Simulation summary

Compound  Space group  Functional  Result
trigonal PoBiBr  #156  r²SCAN+D3(BJ)  C33 30.34 GPa; C44 12.23 GPa; ν_VRH 0.269
Ba2TaPt4Si3  P-4m2  r2SCAN  C33 149.4 GPa; C44 57.05 GPa; ν_VRH 0.336; longitudinal acoustic velocity (polycrystalline average) 3.986 km/s; aggregate shear-wave velocity V_S 1.981 km/s; Θ_D (elastic) 243.3 K
trigonal Fr3HCl2  #164  PBEsol  C33 17.89 GPa; C44 9.90 GPa; ν_VRH 0.278; longitudinal acoustic velocity (polycrystalline average) 1.966 km/s; aggregate shear-wave velocity V_S 1.090 km/s; Θ_D (elastic) 105.6 K
trigonal SnGeS3  #162  r²SCAN+rVV10  C33 36.82 GPa; C44 8.29 GPa; ν_VRH 0.288